According to r²SCAN+rVV10 with HSE06 band edges, a tin-on-sulfur substitution (SnS) in Ge4SeS3 (space group P-1, triclinic) (ordered alloy, site 2i (3 × Ge, avg. 2.43 Å), optimal growth for this defect, Δμ(Sn) = -0.47 eV, Δμ(S) = -0.6 eV vs. pure elements) (remark: not checked against measurements) has a midgap formation energy of 2.34 eV.
At the HSE06 level, potassium at an interstitial site (K_i) in Al3InAs4 (space group P-43m, cubic) (ordered structure, atoms exchanged with the bulk elements) (remark: a lower state may be missing; not checked against measurements) shows a midgap formation energy of 2.51 eV, a preferred defect charge q with the electron chemical potential at mid-gap of 1 e and a formation energy at the VBM for charge state +1 of 1.44 eV.
At the HSE06 level, C on Al's site in InAl3P4 (space group P-43m) (an ordered alloy, with the pure elements as reservoirs) (remark: not checked against measurements) shows a midgap formation energy of 5.38 eV, a preferred defect charge q with the electron chemical potential at mid-gap of 1 e, a formation energy at the VBM for charge state +1 of 4.17 eV, a formation energy at the VBM for charge state 0 of 5.77 eV and a formation energy at the VBM for charge state -1 of 7.54 eV.
According to rev-vdW-DF2 with HSE06 band edges, Si on P's site in GaAl3P4 (space group P-43m) (an ordered alloy, with the pure elements as reservoirs) (remark: not checked against measurements) has a midgap formation energy of 2.17 eV and a preferred defect charge q with the electron chemical potential at mid-gap of -1 e.
According to HSE06, a gold-on-gallium substitution (AuGa) in cubic gallium phosphide (using elemental reference phases for the atomic chemical potentials) (remark: not checked against measurements) has a midgap formation energy of 2.26 eV, a preferred defect charge q with the electron chemical potential at mid-gap of -1 e, a formation energy at the VBM for charge state 0 of 2.79 eV, a formation energy at the VBM for charge state -1 of 3.39 eV and a formation energy at the VBM for charge state -2 of 4.53 eV.
According to rev-vdW-DF2 with HSE06 band edges, a bismuth-on-tungsten substitution (BiW) in tungsten trioxide (space group P21/c, monoclinic) (using elemental reference phases for the atomic chemical potentials) (remark: not checked against measurements) has a midgap formation energy of 7.64 eV and a preferred defect charge q with the electron chemical potential at mid-gap of -1 e.
According to r²SCAN+rVV10 with HSE06 band edges, platinum at an interstitial site (Pt_i) in rhombohedral molybdenum disulfide (using elemental reference phases for the atomic chemical potentials) (remark: a lower state may be missing; not checked against measurements) has a midgap formation energy of 1.89 eV and a preferred defect charge q with the electron chemical potential at mid-gap of 0.00 e.
At the HSE06 level, a fluorine-on-oxygen substitution (FO) in ZnMgO2 (space group Pmc21, orthorhombic) (ordered alloy, Wyckoff position 2a, neighbors: 2 Mg + 2 Zn, mean distance 1.98 Å, elemental reservoirs) (remark: not checked against measurements) shows a midgap formation energy of -1.48 eV, a preferred defect charge q with the electron chemical potential at mid-gap of 1 e and a formation energy at the VBM for charge state +1 of -3.41 eV.